First-principles data

compound & space group & system & method & mean Fermi velocity [×10⁵ m/s] \\
\hline
LaNiBN & P4/nmm, no. 129 & r2SCAN-optimized geometry & r2SCAN & 5.31 \\